Calculated properties

When trigonal Cd1 Mg1 S1 Se1 in P3m1 (+1.5% biaxial strain in the (0001) plane) is calculated with HSE06@PBE, the calculated band gap is 2.4 eV.